Calculated properties

Task: estimate the r²SCAN result for ordered InP0.25Sb0.75 [Pmm2].
Answer: θD from the mean sound velocity 221.3 K

Task: estimate the PET-OMat-S (machine-learned potential) result for Na2BiSbO6 [R3] ((0001)-plane biaxial strain: -0.5%).
Answer: volume 14 Å^3/atom

Task: estimate the PET-OMat-S (machine-learned potential) result for Ca2SbTaO6 [I4/m].
Answer: volume 14 Å^3/atom

Task: estimate the PBE+U result for CdZnV2O7 [Ima2].
Answer: maximum spin magnetic moment on a single atom 0.000 Bohr magnetons

Q: What does SevenNet-l3i5 (machine-learned potential) give for ScGa2AlN4 [Pm] (uniaxial strain ε = -1% along [010])?
A: The volume is 12 Å^3/atom.

Task: estimate the WC result for Zr2NbN3 [Immm].
Answer: theoretical bandgap energy 0.0 eV

Q: What does rigid-ion Morse (force field) give for ordered Ge0.5Si0.5O2 [P321]?
A: The volume is 18 Å^3/atom.

Task: estimate the GGA-PBEsol result for a sheet of Sb2Te3.
Answer: E_vac − E_CBM 4.3 eV

Task: estimate the HSE result for ordered Ta0.5Nb0.5P [Cm] ((010)-plane biaxial strain: +1.6%).
Answer: theoretical bandgap energy 0.0 eV

Task: estimate the r²SCAN result for Ni3Fe4 [C2/m].
Answer: volume 12 Å^3/atom

Q: What does PET-OMat-S (machine-learned potential) give for rock-salt GeC ((001)-plane biaxial strain: +3%, cell clamped out of plane)?
A: The lowest zone-center optical phonon frequency (negative if imaginary) is -157.4 1/cm.

Q: What does HSE06@PBE give for Cs3KAg2Sb2 [Pm] ((001)-plane biaxial strain: +3%)?
A: The theoretical lowest direct band-gap energy E_dir is 1.574 eV.